[DFT-HSE06] tetragonal Al4Cu3GeLa2 in P-4m2, tetragonal: density of states within about 0.2 eV of the Fermi level = 0.316 states/eV per atom
[DFT (LDA)] theta-Al2Cu in I4/mcm, tetragonal: density of states within about 0.2 eV of the Fermi level = 0.336 states/eV per atom
[DFT-HSE06] trigonal AsCCr4Mn2 in P-3m1, trigonal: density of states within about 0.2 eV of the Fermi level = 0.499 states/eV per atom
[HISS] trigonal B4CrTaTi4 in P3m1, trigonal, on the lattice of Ti4TaCrC4: density of states within about 0.2 eV of the Fermi level = 0.220 states/eV per atom, spin polarisation near the Fermi level = 1.42 %, largest spin moment on one atom = 2.942 μB
[mBEEF] hexagonal STi3 in P6322, hexagonal (remark: doubtful: the average over energy may be far from the value at the Fermi level itself, and can even change the other way): density of states within about 0.2 eV of the Fermi level = 0.681 states/eV per atom
[DFT-PBEsol] monoclinic CoRu3W in Cm, monoclinic, +1% uniaxial strain along [001], other dimensions held: density of states within about 0.2 eV of the Fermi level = 0.997 states/eV per atom, energy relative to the unstrained cell = 1.895 meV/atom, uniaxial stress, positive in tension = 4.858 GPa
[MS-B86bl] tetragonal Au2Mo3 in I4/mmm, tetragonal: density of states within about 0.2 eV of the Fermi level = 0.812 states/eV per atom
[r2SCAN+SOC] orthorhombic GeSiTi in Amm2, orthorhombic: density of states within about 0.2 eV of the Fermi level = 0.249 states/eV per atom
[HSE03] tetragonal AuPd5 in P4/mmm, tetragonal: density of states within about 0.2 eV of the Fermi level = 1.179 states/eV per atom
[vdW-DF3-opt1] hexagonal Al3Ir2RuSc3 in P-62m, hexagonal, -3.6% uniaxial strain along [0001]: density of states within about 0.2 eV of the Fermi level = 0.771 states/eV per atom, energy relative to the unstrained cell = 7.842 meV/atom, uniaxial stress, positive in tension = -4.531 GPa
[rev-vdW-DF2] rhombohedral SSc4SeTe4 in R3m, rhombohedral: density of states within about 0.2 eV of the Fermi level = 0.105 states/eV per atom
[DFT (LDA)] Ba3Al2In4 in C2/m: density of states within about 0.2 eV of the Fermi level = 0.532 states/eV per atom
[LAK] InB3N2Sb2 in Pmm2: density of states within about 0.2 eV of the Fermi level = 0.064 states/eV per atom
[BEEF-vdW] Sc2Ni4AlSi3 in P-4m2: density of states within about 0.2 eV of the Fermi level = 0.604 states/eV per atom
[r2SCAN+SOC] orthorhombic IrLaPb2 in Cmcm, orthorhombic: density of states within about 0.2 eV of the Fermi level = 0.518 states/eV per atom
[DFT-PBEsol] Au3In in Pmmn, +0.75% biaxial strain in the (001) plane: density of states within about 0.2 eV of the Fermi level = 0.316 states/eV per atom, mean in-plane stress, positive in tension = 1.056 GPa
[DFT-PBEsol] hexagonal In3Pd2PtTi3 in P-62m, hexagonal: density of states within about 0.2 eV of the Fermi level = 0.690 states/eV per atom, spin polarisation near the Fermi level = -12.75 %, largest spin moment on one atom = 0.313 μB
[DFT-PBEsol] cubic Ni7Sn in Fm-3m, cubic, at 3 GPa: density of states within about 0.2 eV of the Fermi level = 1.405 states/eV per atom, spin polarisation near the Fermi level = -58.41 %, largest spin moment on one atom = 0.530 μB
[DFT-r2SCAN] trigonal B4BiP2Sb in P3m1, trigonal: density of states within about 0.2 eV of the Fermi level = 0.080 states/eV per atom
[AM05] WAu4 in R-3m: density of states within about 0.2 eV of the Fermi level = 0.516 states/eV per atom
[DFT-HSE06] tetragonal InSbSn in I4mm, tetragonal: density of states within about 0.2 eV of the Fermi level = 0.448 states/eV per atom, mean Fermi velocity = 12.30 10⁵ m/s
[DFT-r2SCAN] Gd2MnIr4As3 in P-4m2: density of states within about 0.2 eV of the Fermi level = 0.433 states/eV per atom, spin polarisation near the Fermi level = -20.68 %, shear modulus (Hill average) = 63.13 GPa, Young's modulus (Hill average) = 168.5 GPa, elastic constant C11 = 245.9 GPa, elastic constant C12 = 127.4 GPa
[DFT-r2SCAN] monoclinic Ir3Nb4Pt in P2/m, monoclinic, at 2.5 GPa: density of states within about 0.2 eV of the Fermi level = 0.755 states/eV per atom
[PBEsol+SOC] cubic MnMoOsZn in F-43m, cubic: density of states within about 0.2 eV of the Fermi level = 0.735 states/eV per atom, largest spin moment on one atom = 1.040 μB, largest orbital moment on one atom, in size = 0.055 μB
[revTPSS] trigonal NaS2Ti in P-3m1, trigonal, at 15 GPa: density of states within about 0.2 eV of the Fermi level = 0.433 states/eV per atom, mean Fermi velocity = 4.243 10⁵ m/s
[OFR2] tetragonal Co2NiPt in P4/mmm, tetragonal, -2.4% biaxial strain in the (001) plane: density of states within about 0.2 eV of the Fermi level = 0.816 states/eV per atom, mean Fermi velocity = 3.885 10⁵ m/s, spin polarisation near the Fermi level = -55.84 %, largest spin moment on one atom = 1.813 μB
[DFT-PBEsol] hexagonal CuMnS2 in P63/mmc, hexagonal: density of states within about 0.2 eV of the Fermi level = 0.374 states/eV per atom, spin polarisation near the Fermi level = -47.04 %, largest spin moment on one atom = 2.011 μB
[DFT-PBEsol] rhombohedral Pt2Sn5 in R-3m, rhombohedral: density of states within about 0.2 eV of the Fermi level = 0.387 states/eV per atom, shear modulus (Hill average) = 30.04 GPa, Young's modulus (Hill average) = 81.14 GPa, elastic constant C11 = 132.9 GPa, elastic constant C12 = 72.40 GPa, elastic constant C13 = 69.37 GPa
[DFT-PBEsol] Cr5Ir in P4/mmm, -3% biaxial strain in the (001) plane: density of states within about 0.2 eV of the Fermi level = 1.091 states/eV per atom, largest spin moment on one atom = 0.000 μB, energy relative to the unstrained cell = 28.32 meV/atom, mean in-plane stress, positive in tension = -11.99 GPa
[DFT (LDA)] orthorhombic Al3CoHf2 in Cmmm, orthorhombic: density of states within about 0.2 eV of the Fermi level = 0.741 states/eV per atom
[r2SCAN+rVV10] monoclinic MoSe4Ta in C2/m, monoclinic, on the lattice of ZrTaSe4: density of states within about 0.2 eV of the Fermi level = 0.648 states/eV per atom
[DFT-PBEsol] tetragonal Cd4MgO5 in I4/m, tetragonal, +2% uniaxial strain along [100], other dimensions held: density of states within about 0.2 eV of the Fermi level = 0.132 states/eV per atom, uniaxial stress, positive in tension = 3.862 GPa